DFT results

Compound & Space group & Case & Theory & Energy of substitution [eV] \\
\hline
orthorhombic Cd$_{3}$BeO$_{4}$ & Pmn2$_{1}$, no. 31 & Cu$_{Cd}$ (site 2 of 2), 1 in every 12 substituted & SevenNet-l3i5 (machine-learned potential) & 1.6 \\
orthorhombic Zn$_{3}$MgSTe$_{3}$ & Amm2, no. 38 & Br$_{S}$, 1 in every 4 substituted & DFT-PBEsol & 0.6 \\